First-principles data

additional Ar atom in a-WN, averaged over supercells, no ZPE correction by RPBE on rescaled r2SCAN geometries (remark: not checked against measurements; a most stable site has a host atom moved to another place, and a lower one may have been missed; a learned potential made the glass) → solution energy of argon at the most stable site per atom, w.r.t. Ar gas 4.14 eV
additional H atom in a-Cu60Zr40, one cell, most stable site, distances to neighboring Zr atoms 2.07, 2.12, 2.12 and 2.14 Å, without ZPE correction by r²SCAN (remark: this method missed its lab check on diffusion barriers; a learned potential made the glass) → energy of solution per solute atom at the most favorable site with respect to gas-phase H2 -0.91 eV
an extra C atom in amorphous Ta4N, in one cell, at the most stable site, with nearby atoms Ta 2.12, Ta 2.14, Ta 2.31, Ta 2.32, Ta 2.32, Ta 2.52 Å away, without zero-point energy by RPBE on rescaled r2SCAN geometries (remark: not checked against measurements; a learned potential made the glass) → E_sol per atom at the most stable site, diamond reference -1.51 eV
additional N atom in a-Ta50N32O18, averaged over supercells, no ZPE correction by r²SCAN (remark: not checked against measurements; a site's energy may be too low, if the glass itself settled; a most stable site has a host atom moved to another place, and a lower one may have been missed; a cell of the glass isn't fully settled; a learned potential made the glass) → energy of solution per solute atom at the most favorable site with respect to gas-phase N2 -2.39 eV